| formula | symmetry | system | method | remark | result |
|---|---|---|---|---|---|
| protolytic elimination of HCl from HfH3Cl + H2 to form HfH4 in the gas phase | - | - | collision-limit rate theory on ωB97M-V//ωB97X-D3(BJ) | this method missed its lab check on rates; no saddle was found, and the real rate may be far lower | log10 of an upper bound on the rate constant in cm³ molecule⁻¹ s⁻¹ (100 °C, high-pressure limit) -38.4; log10 of an upper bound on the rate constant in cm³ molecule⁻¹ s⁻¹ (200 °C, high-pressure limit) -32.1; log10 of an upper bound on the rate constant in cm³ molecule⁻¹ s⁻¹ (300 °C, high-pressure limit) -28.1; log10 of an upper bound on the rate constant in cm³ molecule⁻¹ s⁻¹ (400 °C, high-pressure limit) -25.2 |
| Be and Ge co-doped wurtzite GaN (12.5% and 12.5% of cation sites, respectively) | - | σ = 0, single SQS configuration, Ga36Be6Ge6N48 | r2SCAN | not checked against measurements | static permittivity perpendicular to c (at fixed strain) 9.95; static permittivity along c (at fixed strain) 11.15 |
| bulk Ni | Fm-3m | etch reaction Ni(s) + PF3(g) → Ni(PF3)(g) | rev-vdW-DF2//r²SCAN+rVV10 | only r2SCAN+rVV10 has a lab check's verdict | overall reaction energy per atom removed 2.79 eV |
| F interstitial in an amorphous In-Zn mixed oxide (In:Zn = 1:3 by moles of metal) | - | site where it relaxes to a fluoride ion in charge state -1, F coordinated to two Zn atoms at 2.03 and 2.05 Å, EF at the CBM, relative to ½F2 | HSE06 (relaxed in HSE06) | a learned potential made the glass; not checked against measurements; one site in one model | formation energy (charge -1) -2.86 eV |
| SiO2 on Si(110) | - | O atom (bonded to 2 Si at 1.61 to 1.62 Å with an angle of 126°; 2.0 Å from the defect's centre; 5.3 Å into the amorphous SiO2 from the interface) at a Si dangling bond (backed by three O) with added F (charge 0; 4.6 Å into the amorphous SiO2 from the interface) in a stack | r²SCAN ΔSCF on HSE06 geometries | atoms' shifts narrowly missed their lab check; one small model of the interface | core-level O 1s binding-energy shift (relative to the mean line inside the amorphous SiO2 without the defect) 0.12 eV |
| cyclo[CH2CH2CH2CHCH] adsorbed on Rh(100) | - | - | optB88-vdW//rev-vdW-DF2 | the same calculation in rev-vdW-DF2 missed its lab check on binding energies | harmonic free energy of adsorption at 10 Pa (200 °C) -0.25 eV; harmonic free energy of adsorption at 10 Pa (300 °C) 0.02 eV; harmonic free energy of adsorption at 10 Pa (400 °C) 0.28 eV |
| α-quartz SiO2 | P3221 | silicon-site carbon adjacent to oxygen-site fluorine, net spin moment: 1 μB for charge 0, 0 μB for charge -1, metastable defect configuration for charge -1 | r2SCAN | it has rearranged away from the named sites; such barriers missed their lab check, and real ones can be far lower | classical capture barrier from the configuration-coordinate curves (electron capture at charge 0) 0.09 eV; Marcus capture barrier (electron capture at charge 0) 0.09 eV; Marcus capture barrier (hole capture at charge -1) 1.86 eV |
| MgO | - | magnesium-site hafnium, charge +1, spin 1/2, about D4h symmetry, nucleus: Hf with 6 O at 2.08 to 2.17 Å, part of the defect and with the most spin | PBEsol on HSE06 geometries | hardly checked against measurements for such a metal; not a gapped ground state in this method; the orbital term is left out, and may be large; the isotropic part lacks core polarization | isotropic ¹⁷⁷Hf hyperfine coupling a -13.3 MHz; axial ¹⁷⁷Hf hyperfine coupling b (A∥ = a + 2b) -13.9 MHz |
| gadolinium- and fluorine-doped HfO2 in the nonpolar Pbcn o-phase (12.5% of cation sites and 6.25% of anion sites, respectively) | - | σ = 0, single SQS configuration, Hf28Gd4O60F4 | HSE06 on r²SCAN+rVV10 geometries | not checked against measurements; 4f levels left out | highest filled level relative to the polar Pca21 phase's (aligned at the anions) -0.21 eV; lowest empty level relative to the polar Pca21 phase's (aligned at the anions) 0.25 eV |
| dissociation of aqueous [WO2(C2H3O2)(OH)(H2O)2] into H⁺ and [WO2(C2H3O2)(OH)2(H2O)]⁻ | - | ligand, in any protonation state: acetate | ωB97M-V/C-PCM//B3LYP-D4 with no outer waters and a literature proton hydration energy | the same calculation in ωB97M-V/SMD missed its lab check | pKa at 25 °C -1.8 |
| W diffusion along the Σ5 (001) twist grain boundary in bcc Mo | - | - | PBEsol | the same calculation in r2SCAN missed its lab check | energy of the substitutional W above the most stable state of W there 0.00 eV; energy of the pair of substitutional W and a vacancy on Mo sites above the most stable state of W there 1.58 eV; energy of the W interstitial or interstitialcy above the most stable state of W there 2.05 eV |
| Al | Fm-3m | random distribution of Ni on the Al sublattice, 2.9 defects per 100 lattice sites | PBEsol | - | root-mean-square displacement of the atoms from their lattice sites 0.07 Å; largest principal strain against the perfect crystal at equal volume (in any cell, uncertain by up to 2 points) 0.8 % |
| bare Pd(111) | - | Si atom (in Cl3Si; bonded to 3 Cl, and to 3 Pd of the surface) of reacted Si2Cl6 (split into Cl3Si (on Pd), 2 × Cl (on Pd) and ClSi (on Pd)), coverage 0.95 per nm² | r²SCAN on r²SCAN+rVV10 geometries | other products may be lower | Bader charge of Si (ground state) 2.21 e; Bader charge of Si (with the core hole, counting its charge) 1.38 e; adsorbate's gain of Bader electrons with the core hole (which overstates the charge transfer) 1.22 |
| elementary step *Co(CH3NC(CH3)NCH2)(Me-amd) → *Co(Me-amd) + *CH3NC(CH3)NCH2 over Co/Si-terminated CoSi2(110) | - | Me-amd: N,N'-dimethylacetamidinate | rev-vdW-DF2 | this method missed its lab check | activation barrier from the adsorbed reactant 0.52 eV |
| an O vacancy near the interface of amorphous Al2O3 on amorphous InGa3Zn2O8 | - | 2.3 Å into the amorphous InGa3Zn2O8 from interface 2, total charge 0, reaction: the O vacancy + H2 → 2 H on its cations | RPBE + transition-state theory with a kT/h prefactor | one path at one site in one model; only one step of a longer route, starting from an intermediate; not checked against measurements | log10 of the zero-point-corrected forward rate per second (at 125 °C) 6.6; log10 of the zero-point-corrected forward rate per second (at 400 °C) 9.4; log10 of the zero-point-corrected reverse rate per second (at 125 °C) -2.2; log10 of the zero-point-corrected reverse rate per second (at 400 °C) 4.2 |
| lone Zn ad-atom on Zr(0001) | - | - | PBEsol | the same calculation in r2SCAN+rVV10 missed its lab check on metal adatoms | adsorption energy from the free atom (negative if bound) -1.773 eV |